Crystal  Space group  Case  Functional  Average DOS within approximately ±0.4 eV of the Fermi level [states/eV per atom]
Mg3Y3PtPd2  P31m  neutral Y vacancy, 54-atom cell  MS1  0.653
δ-Al3Ni2  P-3m1  Ru on the Ni site (Ru(Ni)), 1 of 12 replaced  HSE12  0.224